Calculated properties

ZrTe5, sheet, +2.4% biaxial strain in its plane; WC; theoretical band gap: 0.00 eV
Zr2TiMoN4 in I-4m2, #119, +2% biaxial strain in the (001) plane; PBEsol; volume: 11.1 Å³ per atom
WMoS3Se in Cm, #8; r2SCAN+rVV10 (remark: doubtful); electron effective mass: 0.63 electron masses
Re in Fm-3m, #225; PET-MAD-S 1.6 (machine-learned potential); shear modulus (Hill average): 192.3 GPa; Young's modulus (Hill average): 474.2 GPa; elastic constant C11: 517.7 GPa; elastic constant C12: 185.3 GPa; elastic constant C44: 212.0 GPa; Poisson's ratio (Hill average): 0.233; vs measured: Re (hcp, P63/mmc): shear modulus 181 GPa, Young's modulus 463 GPa; Re (hexagonal, P63/mmc): Poisson's ratio 0.26 (polycrystal, derived from measured elastic moduli)
Cu2SiO3 in Cmc21, #36; SevenNet-l3i5 (machine-learned potential); bulk modulus: 51 GPa
GeSc2Te4 in Cmme, #67; PBE (remark: doubtful: it includes the strain energy of another functional's geometry); energy relative to the I-4m2 order: 8.182 meV/atom
LiTaO3 in P4/mbm, #127; HSE06@PBE; theoretical band gap: 4.16 eV; vs measured: LiTaO3 (R3c): band gap 4.7 eV
Mn2Ta2O7 in Fd-3m, #227, +0.8% biaxial strain in the (001) plane; SevenNet-l3i5 (machine-learned potential) (remark: not the ground state); volume: 12.8 Å³ per atom
stannite-type Cu2MgSnSe4; PET-OMAD-S+D3(BJ) (machine-learned potential); volume: 22.8 Å³ per atom
Pb3STe2 in I4/mmm, #139, I4/mmm order; optB86b-vdW; theoretical band gap: 0.21 eV
RbThCuS3 in Cmcm, #63; PBEsol (remark: without LO-TO splitting); highest zone-center phonon: 339 cm⁻¹
VNbO4 in Pmma, #51, +3% uniaxial strain along [010]; PBEsol; magnetic moment: 0.27 μB per atom
SnSi4C2Ge3 in Cm, #8, -2% uniaxial strain along [001]; WC; density of states within about 0.2 eV of the Fermi level: 0.112 states/eV per atom
Pd4SiGe3 in P21/m, #11; PBE; theoretical band gap: 0.00 eV
BaV2O5 in C2, #5; PBE+U; lattice constant a: 17.06 Å; lattice constant b: 4.016 Å; lattice constant c: 9.217 Å; β of the conventional cell: 103.9 °
half-Heusler VFeSb; PBEsol; shear modulus (Hill average): 64.14 GPa; Young's modulus (Hill average): 171.8 GPa; elastic constant C11: 310.4 GPa; elastic constant C12: 112.7 GPa; elastic constant C44: 47.68 GPa